a-HfO2 slab with 6.7 surface OH per nm², reaction O-H* + Hf(NMe2)4 → O-Hf(NMe2)3* + HNMe2 (Hf(NMe2)4 = tetrakis(dimethylamido)hafnium) at a full inhibitor layer of dichlorodimethylsilane (bound by SiMe2Cl2 + H* → SiC2H6Cl* + HCl; 3.3 per nm²), 1.19 nm² cell by r²SCAN+rVV10 (remark: not checked against measurements; a surface atom is drawn up, over an unknown barrier; one patch of a glass that a learned potential made) => energy change of reaction from isolated reactants to adsorbed products 0.88 eV, ΔE_rxn (separated reactants → separated products) 1.33 eV
(110)-oriented Mo with a (2×1) superstructure of O in threefold hollows (one O per two surface Mo atoms), reaction Ru(EtCp)2 → C14H17Ru* + H* (by C-H scission, on the surface's metal atoms; Ru(EtCp)2 = bis(ethylcyclopentadienyl)ruthenium) at a full inhibitor layer of butanethiol (bound by BuSH → C4H9S* + ½ H2; 5.0 per nm²), less one molecule per cell,, 1.82 nm² cell by r²SCAN+rVV10 (remark: not checked against measurements; the reference layer relaxed to a lower form) => energy change of reaction from isolated reactants to adsorbed products 1.56 eV
TiN (100), bare, reaction [C4H10N]* + MoCl5 → Cl* + [C4H10N]MoCl4* at a full inhibitor layer of butylamine (bound by BuNH2 → C4H10N* + ½ H2; 5.6 per nm²), less one molecule per cell,, 1.78 nm² cell by optB88-vdW//r²SCAN+rVV10 (remark: not checked against measurements; in the adsorbed product the ligand only bridges to the surface) => energy change of reaction from isolated reactants to adsorbed products -2.56 eV
clean Cu(111) surface, reaction C4H11O3Si* + H2 → Si(nBu)(OH)3 + H* at a full inhibitor layer of butyltrihydroxysilane (bound by Si(nBu)(OH)3 → SiC4H11O3* + ½ H2; 5.4 per nm²), 1.48 nm² cell by RPBE//r²SCAN+rVV10 (remark: r2SCAN+rVV10 missed its lab check on layers' densities and losses; the reference surface relaxed to a lower form) => energy change of reaction from isolated reactants to adsorbed products 0.57 eV, E(separated products) − E(separated reactants), with the surface annealed -2.05 eV
amorphous Al2O3 with 7.2 OH per nm² after the reaction O-H* + CoCp(CO)2 → O-Co(CO)2* + CpH, reaction Co(CO)2* + H2 → Co(CO)(H2)* + CO (with the co-reactant's H-H bond parted), 1.11 nm² cell by ωB97M-V//r²SCAN+rVV10 (remark: not checked against measurements; one patch of a glass that a learned potential made; the slab has a lower form) => ΔE_rxn (separated reactants → separated products) 1.03 eV
clean Ru(0001) surface, reaction C11H19O2* + H2 → Hthd + H* at a full inhibitor layer of 2,2,6,6-tetramethyl-3,5-heptanedione (enol) (bound by Hthd → C11H19O2* + ½ H2; 1.9 per nm²), 1.57 nm² cell by RPBE//r²SCAN+rVV10 (remark: r2SCAN+rVV10 missed its lab check on layers' densities and losses) => energy change of reaction from isolated reactants to adsorbed products -0.07 eV, ΔE_rxn (separated reactants → separated products) -3.13 eV, E(separated products) − E(separated reactants), with the surface annealed -3.34 eV, energy of desorption of the volatile product -3.06 eV
hydroxylated monoclinic ZrO2(-111), with 4.5 bridging OH per nm², reaction Ru(acac)3 → Ru(acac)2* + acac* (Ru(acac)3 = tris(acetylacetonato)ruthenium), 1.33 nm² cell by rev-vdW-DF2//r²SCAN+rVV10 (remark: not checked against measurements) => energy change of reaction from isolated reactants to adsorbed products -1.48 eV
native oxide of molybdenum, modeled as amorphous MoO3 with 4.1 OH per nm², reaction O-H* + Ru(cymene)(chd) → O-Ru(cymene)(chd·H)* (Ru(cymene)(chd) = (1,3-cyclohexadiene)(p-cymene)ruthenium), 1.46 nm² cell by r²SCAN+rVV10 (remark: not checked against measurements; one patch of a glass that a learned potential made) => energy of the adsorbed products relative to the separated reactants, with surface annealing -1.26 eV